{"formula": "LiLuPdSn", "sg": "F4̄3m", "xc": "r2SCAN+rVV10", "ΔEf [eV/atom]": -0.83}
{"formula": "ordered Hg₀.₅Zn₀.₅Te", "sg": "P4̄m2", "xc": "r2SCAN+rVV10", "ΔEf [eV/atom]": -0.34}
{"formula": "Ag₂CO₃", "sg": "P2₁/m", "xc": "r2SCAN+D4", "ΔEf [eV/atom]": -0.87, "measured": "formation enthalpy = -120.9 kcal/mol (298 K)"}
{"formula": "TiTa₂Re", "sg": "Fm3̄m", "xc": "DFT (r2SCAN)", "ΔEf [eV/atom]": -0.26}